Calculated properties

Task: estimate the DFT (PBE) result for the (11-20) surface of In2PSb (R3m) (8.9 Å film).
Answer: electron affinity 4.0 eV

Task: estimate the PBE+D3(BJ) result for Sn2TiSe6 (C2/m).
Answer: formation energy -0.6 eV per atom

Q: What does optB86b-vdW give for O_i^0 in BCT-zinc(II) oxide (+3% biaxial strain in the (001) plane, 32-atom supercell)?
A: The calculated widest gap near the Fermi level is 0.895 eV and the calculated gap between filled and empty levels is 0.895 eV.
When undoped ZnO (phase not stated) is measured, the band gap is 3.2 eV (near room temperature).

Task: estimate the DFT (r2SCAN) result for P substituting for O in a sheet of SnO2 (4.17% P).
Answer: height between the outermost atoms 2.871 Å, mean distance from the doped site to its 3 nearest neighbours 2.531 Å and change in area per atom 1.530 %

Q: What does PBE+D3(BJ) give for a freestanding sheet of BiAgAsCl (R3m) (4 monolayers)?
A: The calculated band gap is 0.0 eV.

Task: estimate the GLLB-SC result for a ZnCdTe2(11-20) slab (P3m1) (9.0 Å thick).
Answer: calculated smallest direct gap 2.849 eV

Q: What does DFT (r2SCAN) give for Ta2Te2SeS (P3m1) (remark: doubtful: it includes the strain energy of another functional's geometry)?
A: The formation energy is -0.7 eV per atom.

Task: estimate the DFT (LDA) result for the (001) surface of rock-salt TiN (Fm-3m) (17.0 Å film).
Answer: density of states within about 0.2 eV of the Fermi level 0.429 states/eV per atom

Task: estimate the r²SCAN+D3(BJ) result for an Al3Cu2(10-11) slab (R-3m) (4.9 Å thick).
Answer: work function 4.3 eV

Task: estimate the DFT (PBE) result for SnMg2SiN4 (C2).
Answer: calculated widest gap near the Fermi level 2.382 eV and calculated gap between filled and empty levels 2.382 eV

Task: estimate the DFT (PBE) result for the (100) surface of WTi5C6 (C2/m) (12.8 Å film).
Answer: work function 4.0 eV

Task: estimate the DFT (PBEsol) result for ThGeTe (I4/mmm).
Answer: volume 26 Å³ per atom

Task: estimate the DFT (PBEsol) result for a neutral Nb vacancy in AlB2-type NbB2 (P6/mmm) (24-atom cell).
Answer: density of states within about 0.4 eV of the Fermi level 0.246 states/eV per atom

Task: estimate the GFN1-xTB (tight binding) result for Se_S (site 4 of 4) in Mo2WNbS8 (Pmm2) (1 of 16 replaced).
Answer: density of states within about 0.4 eV of the Fermi level 0.287 states/eV per atom

Q: What does DFT (PBEsol) give for Ge_Co^0 in B20 cobalt monogermanide (simulation box of 32 atoms) (remark: doubtful: the result may have an error that comes from the set-up or the analysis)?
A: The mean outward shift of the defect site's first shell of neighbours is 0.051 Å.

Q: What does PBE0 give for BiRbK2 (Fm-3m) (remark: doubtful: it includes the strain energy of another functional's geometry)?
A: The energy of mixing from Rb3Bi and K3Bi in the Fm-3m structure is -20.37 meV/atom.